First-principles data

Q: What does r²SCAN-D4/SMD//B3LYP-D4 give for the aqueous cleavage of the Si-O bond of Si(OH)3-OH by HF with H3PO4 (3 further explicit waters, etchant at 1 mol/L, its parts already together, associative path) (remark: this method missed its lab check)?
A: The G(INT2, adduct) − G(separated reactants) at 25 °C is 10.4 kJ/mol and the Gibbs free energy of the third intermediate (adduct) relative to the separated reactants at 25 °C is 14.8 kJ/mol.